C5H13Cl3N2Cd (P21)
functional: r2SCAN+D3(BJ)
computed bandgap energy: 4.94 eV

monoclinic C8H7Cl4N2O2 (P21/m, No. 11), at a pressure of 4.5 GPa
functional: rVV10
average DOS within approximately ±0.4 eV of the Fermi level: 0.040 states/eV per atom

orthorhombic CoPb2 (Fddd, No. 70)
functional: r2SCAN
average DOS within approximately ±0.4 eV of the Fermi level: 0.608 states/eV per atom
near-E_F spin polarization: -36.16 %
maximum local spin moment: 1.532 Bohr magnetons

Hf2V3Fe (R-3m)
functional: MACE-MPA-0 (machine-learned potential)
lowest ω_opt(Γ) (< 0 if imaginary): 112.5 cm⁻¹

cubic CrPt6Cu (Fm-3m, No. 225)
functional: PBEsol
formation enthalpy: -0.17 eV per atom

tetragonal MgHgSn2As4 (I-4, No. 82)
functional: WC
G_VRH: 20.56 GPa
E_Hill: 54.56 GPa
stiffness matrix element C11: 68.94 GPa
stiffness matrix element C12: 44.31 GPa
stiffness matrix element C13: 44.11 GPa
stiffness matrix element C33: 69.99 GPa

tetragonal MnCu4Hg5 (P4/mmm, No. 123)
functional: MS-PBEl
magnetic moment per atom: 0.41 μ_B/atom

rhombohedral Cs4CdSc2Cl12 (R-3m, No. 166), sheared by +2.25% between the [11-20] and [1-100] axes
functional: HSE06
computed smallest direct gap: 5.004 eV
ΔE vs. the undeformed cell: 0.561 meV per atom
shearing stress: 0.247 GPa

orthorhombic Fe6Co2Pt3Ni (Amm2, No. 38)
functional: PBEsol
magnetic moment per atom: 1.72 μ_B/atom

orthorhombic AgAlS2 (Amm2, No. 38)
functional: SOGGA
remark: doubtful: it includes the strain energy of another functional's geometry
formation enthalpy: -0.54 eV per atom

Ga2Al2PSb3 (P1)
functional: B3LYP
computed bandgap energy: 1.87 eV

monoclinic Ag4SnSiS2Te4 (Cm, No. 8)
functional: HSE06
computed smallest direct gap: 1.095 eV